Calculated properties

compound	symmetry	functional	net moment [μB per atom]
orthorhombic Ca$_3$Ni$_4$Si$_4$	No. 71	r²SCAN	0.00
antipolar orthorhombic zirconium oxide	-	r²SCAN	0.00